Ga2Ag2S3Te in C2, monoclinic, biaxially strained by +3% in the (001) plane, cell otherwise fixed | DD-RSH-CAM | theoretical minimum direct energy gap 2.072 eV
Cd5S4Te in I-4m2 | vdW-DF3-opt2 | theoretical minimum direct energy gap 0.348 eV; vs measured: CdS0.8Te0.2 (alloy, wurtzite, P63mc): optical gap = 2.0 eV (film, direct allowed transition, optical transmission)
ZnHOF in Pmn21, orthorhombic | SevenNet-0 (machine-learned potential) | energy relative to the R3m phase 4.73 meV atom⁻¹
Co2Ni4In2BC in I4/mmm, on the lattice of Ir2Ni4In2BC | optB88-vdW | net magnetic moment μ 0.18 Bohr magnetons per atom
Zn2MgSeTe2 in Imm2, orthorhombic, sheared by +4.5% between the [100] and [010] axes | MN15 | theoretical Eg 3.45 eV
Al2Mg3Se6 in R3, rhombohedral | GGA-PBEsol | hole effective mass (harmonic mean over directions) 1.391 m_e | G_VRH 14.77 GPa | Hill-averaged Young's modulus 38.59 GPa | C11 49.48 GPa | C12 21.96 GPa | C13 22.90 GPa
AlIr2VY in I-4m2, tetragonal | GGA-PBEsol | formation enthalpy -0.69 eV atom⁻¹
ordered Hf0.5Ti0.5O2 in I41/amd, tetragonal | PET-OMAD-S (machine-learned potential) | G_VRH 48.94 GPa | Hill-averaged Young's modulus 135.8 GPa | C11 334.8 GPa | C12 119.3 GPa | C13 134.4 GPa | C33 366.3 GPa
MgHg4STe4 in I-4m2, +1.5% biaxial strain in the (001) plane, other dimensions held | N12 | theoretical Eg 0.00 eV
ordered Ge0.5Si2.5N4 in F-43m, cubic, at 4 GPa | r2SCAN meta-GGA | volume per atom 8.4 Å^3/atom
ordered CdS0.5Te0.5 in P-4m2, tetragonal, ε_[100] = +3.6%, uniaxial | TASK | theoretical minimum direct energy gap 1.738 eV
TiSi5C6 in P3m1, trigonal | PET-OMat-S (machine-learned potential) | volume per atom 11.0 Å^3/atom
ordered MgS0.8Se0.2 in I4/mmm, tetragonal | BEEF-vdW | hole effective mass (harmonic mean over directions) 0.508 m_e
YNaSeTe in R3m, rhombohedral | GGA-PBEsol | hole effective mass (harmonic mean over directions) 0.362 m_e | G_VRH 22.59 GPa | Hill-averaged Young's modulus 56.11 GPa | C11 78.15 GPa | C12 21.06 GPa
SrMgPtGe2 in I-4m2, +1.5% biaxial strain in the (001) plane | HSE06 hybrid DFT | volume per atom 20.9 Å^3/atom
InScCO in R-3m, rhombohedral | GGA-PBEsol | volume per atom 13.7 Å^3/atom
AlB2N3 in Cm | RS-DDH | theoretical minimum direct energy gap 4.994 eV
Al2Mg2S3Te2 in P-3m1, trigonal, at 4.5 GPa | vdW-DF-cx | volume per atom 21.8 Å^3/atom
AlBAsSb in Pmm2, +1.5% uniaxial strain along [001] | GGA-PBEsol | volume per atom 20.6 Å^3/atom
Ga3In2AsSb4 in R3m, rhombohedral | PET-OMat-S+D3(BJ) (machine-learned potential) | G_VRH 24.08 GPa | Hill-averaged Young's modulus 61.96 GPa | C11 84.07 GPa | C12 32.48 GPa | C13 26.80 GPa | C33 95.21 GPa
Ti2InAlC in P4/mmm | PET-OMAD-S (machine-learned potential) | volume per atom 14.5 Å^3/atom
Ge3Si6C in Cm, monoclinic | GFN1-xTB (tight binding) | bulk modulus B 89 GPa
CoRhSi4 in P4/mmm | r2SCAN meta-GGA | mass density 5.567 g/cm3 | average nearest-neighbor distance ⟨dNN⟩ 2.322 Å | mean bond length at the Co site for 8-fold coordination 2.295 Å | mean bond length at the Rh site for 8-fold coordination 2.452 Å
Cu2NaKBr4 in I222, orthorhombic | HSE06 hybrid DFT | theoretical Eg 3.41 eV